r²SCAN predicts that a (0 1 0)-oriented surface of yttrium oxide (YO$_{2}$) (space group C2/m) (slab thickness = 5.6 Å) has an IP of 3.96 eV. GGA-PBEsol gives the (010) surface of MgMnZn6 (space group Amm2) (12.4 Å film) a net spin moment of 0.32 μB/atom. r²SCAN gives a neutral P vacancy (V$_\text{P}$) (site 2 of 2) in Al$_{2}$Ga$_{2}$P$_{3}$Sb (space group Amm2) (cell size N$_{atoms}$ = 32) a total spin magnetic moment of the cell of 1 Bohr magnetons and a maximum local spin moment of 0.111 Bohr magnetons. r²SCAN predicts that a neutral Fe vacancy in MnFeHfSi2 (space group I-4m2) (25-atom cell) has a density of states within about 0.4 eV of the Fermi energy of 0.420 states/eV per atom, a spin polarisation of the electronic states near the Fermi level of -0.67 %, a total spin magnetic moment of the cell of 21.48 Bohr magnetons and a maximum local spin moment of 2.834 Bohr magnetons.